crystal & symmetry & case & method & remark & result \\
\hline
LuNaS2 & No. 166 & Zr substituting for Lu (Zr_Lu) & HSE06 & further charges may be stable & (+/0) defect level above the top of the valence band 2.50 eV; (+/0) defect level below the bottom of the conduction band 0.78 eV; (0/−) defect level above the top of the valence band 3.17 eV; (0/−) defect level below the bottom of the conduction band 0.11 eV \\
K3Ge(OH)S3·H2O & P-1 & Co on Ge's site & HSE06 & further charges may be stable & (+/0) defect level above the top of the valence band 0.26 eV; (+/0) defect level below the bottom of the conduction band 4.01 eV; (0/−) defect level above the top of the valence band 1.32 eV; (0/−) defect level below the bottom of the conduction band 2.96 eV; (−/2−) defect level above the top of the valence band 2.71 eV; (−/2−) defect level below the bottom of the conduction band 1.57 eV \\